DFT results

[r2SCAN] TaVWRe [F-43m]: density ρ = 16.30 g/cm3, decomposition energy (negative if stable) = 74 meV/atom, cohesive energy of the solid = 7.28 eV/atom, DOS at EF = 0.44 per eV per atom
[r2SCAN] tetragonal BIrNa [P4/nmm]: density ρ = 8.15 g/cm3, cohesive energy of the solid = 5.06 eV/atom, DOS at EF = 0.17 per eV per atom
[r2SCAN+D4] rhombohedral PtSSi [R3m]: density ρ = 7.92 g/cm3, decomposition energy (negative if stable) = 220 meV/atom
[r2SCAN+rVV10] KVMoO6 [Cm]: density ρ = 4.05 g/cm3, cohesive energy of the solid = 5.51 eV/atom
[r2SCAN] MgV2S4 [Pnnm]: density ρ = 3.54 g/cm3, decomposition energy (negative if stable) = 101 meV/atom, cohesive energy of the solid = 4.53 eV/atom
[r2SCAN] cubic In3Se4Sn [Pm-3m]: density ρ = 6.29 g/cm3, decomposition energy (negative if stable) = 121 meV/atom, cohesive energy of the solid = 3.07 eV/atom, DOS at EF = 0.47 per eV per atom
[r2SCAN+rVV10] InGeSiAs [Pmn21]: density ρ = 4.96 g/cm3, decomposition energy (negative if stable) = 54 meV/atom, cohesive energy of the solid = 3.77 eV/atom
[r2SCAN] orthorhombic B2CoFe [Pmmn]: density ρ = 7.19 g/cm3, decomposition energy (negative if stable) = 13 meV/atom, cohesive energy of the solid = 5.71 eV/atom, DOS at EF = 0.39 per eV per atom
[r2SCAN+rVV10] orthorhombic B2GdRe [Pnma]: density ρ = 11.91 g/cm3, cohesive energy of the solid = 6.74 eV/atom, DOS at EF = 0.141 per eV per atom
[r2SCAN] rhombohedral B2CV2 [R-3m]: density ρ = 5.41 g/cm3, cohesive energy of the solid = 6.50 eV/atom, DOS at EF = 0.476 per eV per atom
[r2SCAN+D4] Ti2OTe2 [I4/mmm]: density ρ = 5.37 g/cm3, decomposition energy (negative if stable) = -24 meV/atom
[r2SCAN] CaBeF4 [I41/a]: density ρ = 3.20 g/cm3, decomposition energy (negative if stable) = 12 meV/atom, cohesive energy of the solid = 5.46 eV/atom
[r2SCAN+rVV10] tetragonal Al3As4In [I-42m]: density ρ = 4.30 g/cm3, decomposition energy (negative if stable) = 6 meV/atom, cohesive energy of the solid = 3.81 eV/atom
[r2SCAN] tetragonal RhY2 [I4/mmm]: density ρ = 6.13 g/cm3, decomposition energy (negative if stable) = 105 meV/atom, cohesive energy of the solid = 5.12 eV/atom, DOS at EF = 1.00 per eV per atom
[r2SCAN] tetragonal Ba2CdNbO6 [I4/m]: density ρ = 6.49 g/cm3, cohesive energy of the solid = 5.45 eV/atom, DOS at EF = 0.354 per eV per atom
[r2SCAN] Sc3BiSb2 [P-3m1]: density ρ = 6.25 g/cm3, decomposition energy (negative if stable) = 6 meV/atom, cohesive energy of the solid = 4.27 eV/atom, DOS at EF = 0.15 per eV per atom
[r2SCAN] cubic platinum dioxide [Fd-3m]: density ρ = 9.02 g/cm3, cohesive energy of the solid = 4.34 eV/atom; vs lab value: PtO2 (P-3m1): density = 10.2 g/cm³
[r2SCAN] magnesium metasilicate ilmenite: density ρ = 3.81 g/cm3, decomposition energy (negative if stable) = 109 meV/atom, cohesive energy of the solid = 5.94 eV/atom; vs lab value: density = 3.807 g/cm³ (ilmenite, 298 K)
[r2SCAN+rVV10] orthorhombic AlB6MgRu [Pbam]: density ρ = 4.45 g/cm3, decomposition energy (negative if stable) = 39 meV/atom, cohesive energy of the solid = 5.81 eV/atom, DOS at EF = 0.04 per eV per atom
[r2SCAN] orthorhombic Br12I2Pt7 [Cmce]: density ρ = 6.34 g/cm3, decomposition energy (negative if stable) = 41 meV/atom, cohesive energy of the solid = 3.05 eV/atom
[r2SCAN] CaCu2Si2 [I4/mmm]: density ρ = 4.62 g/cm3, decomposition energy (negative if stable) = -35 meV/atom, cohesive energy of the solid = 4.27 eV/atom, DOS at EF = 0.29 per eV per atom
[r2SCAN] tetragonal vanadium pentoxide [P4/n]: density ρ = 3.41 g/cm3, decomposition energy (negative if stable) = -67 meV/atom, cohesive energy of the solid = 5.84 eV/atom; vs lab value: V2O5 (Pmmn): cohesive energy = 5.68 eV per atom (atomization enthalpy at 298 K, from measured heats, thermochemical cycle); V2O5 (rhombic, Pmmn): density = 3.357 g/cm³ (291 K)
[r2SCAN+rVV10] K3BaHf2W2O12 [P-4m2]: density ρ = 7.45 g/cm3, decomposition energy (negative if stable) = 2 meV/atom, cohesive energy of the solid = 6.41 eV/atom, DOS at EF = 0.18 per eV per atom
[r2SCAN] rhombohedral B4MgN2Sc2Ti [R3m]: density ρ = 3.87 g/cm3, decomposition energy (negative if stable) = 81 meV/atom, cohesive energy of the solid = 6.08 eV/atom, DOS at EF = 0.16 per eV per atom